Simulation summary

| compound | system | theory | remark | result |
|---|---|---|---|---|
| α-cristobalite SiO$_{2}$(101) surface with a single-silanol density of 4.9 nm⁻² | reaction O-SiMe3* + SiCl4 → O-SiCl3* + SiMe3Cl (inhibitor's displacement; following O-H* + SiMe3(NMe2) → O-SiMe3* + HNMe2; the grafted Si is bonded to one O of the surface), surface supercell of 1.63 nm² | transition-state theory on HSE06-D3(BJ)//r²SCAN+rVV10 | not checked against measurements | log10 of the reaction rate per free site in s⁻¹ from the gas at 1 Torr and 100 °C -34.0; log10 of the reaction rate per free site in s⁻¹ from the gas at 1 Torr and 200 °C -27.0; log10 of the reaction rate per free site in s⁻¹ from the gas at 1 Torr and 300 °C -22.4; log10 of the reaction rate per free site in s⁻¹ from the gas at 1 Torr and 400 °C -19.1; log₁₀ of the first-order rate constant for reaction from the adsorbed state, in s⁻¹, at 100 °C -29.4; log₁₀ of the first-order rate constant for reaction from the adsorbed state, in s⁻¹, at 200 °C -21.1 |
| H-covered Si(110) surface, apart from the reacting sites | reaction SiHCl3(g) → SiHCl2* + Cl* (dissociative adsorption) at two bonded surface atoms (bare Si and bare Si), surface supercell of 1.25 nm² | transition-state theory on HSE06-D3(BJ)//r²SCAN+rVV10 with a ωB97M-V cluster correction | r2SCAN+rVV10 missed its lab check on barriers | log10 of the reaction rate per free site in s⁻¹ from the gas at 1 Torr and 400 °C 2.3; log10 of the reaction rate per free site in s⁻¹ from the gas at 1 Torr and 600 °C 2.1; log10 of the reaction rate per free site in s⁻¹ from the gas at 1 Torr and 800 °C 2.0; log10 of the reaction rate per free site in s⁻¹ from the gas at 1 Torr and 1000 °C 1.9; log₁₀ of the first-order rate constant for reaction from the adsorbed state, in s⁻¹, at 400 °C 10.0; log₁₀ of the first-order rate constant for reaction from the adsorbed state, in s⁻¹, at 600 °C 10.4 |